Computed values

crystal & space group & case & theory & remark & result \\
\hline
Ba$_{3}$Pb$_{2}$Nb$_{4}$O$_{15}$ & P3m1 & - & r2SCAN & - & volume per atom 14.1 Å³/atom \\
KTlCu$_{2}$Cl$_{4}$ & I222 & (010) face, 11.0 Å thick & WC & doubtful: it includes the strain energy of another functional's geometry & surface energy per unit area 0.19 J/m2 \\
Ta$_{2}$Mn & I4/mmm & neutral vacant manganese site, 27-site supercell, μ_Ta at the Ta-rich limit & HSE06 & doubtful: it includes the strain energy of another functional's geometry & defect formation enthalpy ΔH$_{f}$ 2.06 eV \\
Ga$_{3}$Al$_{2}$P$_{2}$Sb$_{3}$ & Cm & (010) face, 8.3 Å thick & N12-SX & - & calculated energy band gap 1.46 eV \\
CaCdC$_{2}$O$_{6}$ & R$\bar{3}$ & silver-on-calcium substitution, 1 of 4 replaced & HSE06 & doubtful: it includes the strain energy of another functional's geometry & substitutional energy 8.12 eV \\
ScPdNi$_{4}$ & F$\bar{4}$3m & neutral palladium antisite on the nickel site, 24-atom host supercell & TM & - & DOS within ~0.4 eV of E$_{F}$ 1.186 states/eV per atom \\
scandium oxyiodide & - & bromine-on-iodine substitution (2-fold site) in a sheet, with 25% bromine & HSE06 & doubtful & CBM depth below vacuum 3.36 eV \\
AgHg$_{2}$AlTe$_{4}$ & I$\bar{4}$2m & - & r2SCAN & - & cell parameter a 6.503 angstrom; cell length c 12.51 angstrom \\
MgMnVP$_{2}$O$_{8}$F$_{2}$ & P$\bar{1}$ & neutral vacant fluorine site, 30-atom host supercell & r2SCAN & - & average outward breathing displacement of the defect's nearest neighbours 0.181 angstrom; largest host-atom relaxation distance 0.286 angstrom \\
Hf2NiC & Cmcm & - & PBEsol & - & bulk modulus B$_{0}$ 193 GPa \\
BiSb$_{3}$Se$_{4}$Te$_{2}$ & Cm & 2D sheet, 1-layer-thick film & HSE06+D3 & doubtful & CBM depth below vacuum 4.54 eV \\
Sc$_{6}$Zn$_{5}$Sn & Cmmm & (010) face, 14.2 Å thick & r2SCAN+rVV10 & - & work function Φ 3.85 eV \\
SrCaMgP$_{2}$ & - & (110) thin film, approximately 8 Å thick, indexed in the unit cell of the ordered structure & MGGAC & - & CBM depth below vacuum 1.64 eV \\
Zr$_{3}$MoAl$_{2}$N$_{2}$ & P3m1 & hafnium-on-zirconium substitution (site 1 of 3), 1 of 12 replaced & r2SCAN & - & cell parameter a 3.195 angstrom; cell length c 14.02 angstrom; ⟨d$_{NN}$⟩ (dopant site, 3-fold coordination) 2.193 angstrom; relative variation of the volume per atom -0.288 % \\
YSc$_{4}$AlN$_{6}$ & C2/m & (100) face, 4.7 Å thick & r2SCAN & - & work function Φ 3.05 eV \\
ordered AlP$_{0.5}$As$_{0.5}$ & P1 & neutral hydrogen interstitial defect, 32-atom host supercell & r2SCAN & - & largest host-atom relaxation distance 0.548 angstrom \\